First-principles data

the transition state of the gas-phase abstraction WOF4 + SiH3 → WOF3 + SiH3F, doublet path
functional: ωB97X-D3(BJ)
unsigned imaginary frequency νi: 200 cm⁻¹
bond length d_W–Si of the additional bond between the two reacting species: 2.79 Å
Mayer bond order of the additional W–Si bond between the two reactants: 0.43
Hirshfeld charge of the first reactant fragment: -0.12 e
net spin population on the first reactant fragment: 0.53